Simulation summary

transition-state theory on optB88-vdW//r2SCAN+rVV10 (no better than guessing on published processes) predicts that the initial uptake of bis(ethylcyclopentadienyl)ruthenium after the inhibitor 3-hexyne (100 Pa; a full layer wherever it stays) on clean Ru(0001) vs. methylated amorphous SiO2 as a proxy for SiOCH, with Si-CH3 and OH densities of 2.8 and 1.4 nm⁻² (10 Pa precursor partial pressure) (remark: r2SCAN+rVV10 missed its lab check on sticking probabilities; first steps on ideal surfaces, not a film's selectivity; one patch of a glass that a learned potential made; the limits are for a further step that takes 1 s or no time; the slab may have a lower form; this approach missed its lab check on selectivity; uptake on Ru(0001) is rough; uptake on SiOCH may be too high) has a lower limit of log10 of the uptake rate on Ru(0001) over that on SiOCH (150 °C) of -2.9 and a upper limit of log10 of the uptake rate on Ru(0001) over that on SiOCH (150 °C) of 0.8.